First-principles data

Ca_Al in ordered In0.125Al0.875N (#8) (atomically ordered alloy, substitution at the 2a Wyckoff site, 4 neighbouring N atoms, average site–N distance 1.91 Å) was studied in DD-RSH-CAM, where its distance from the Ca atom to its nearest neighbour, N (charge +1) equals 2.20 Å and its displacement of the Ca atom from the lattice site (charge +1) equals 0.10 Å.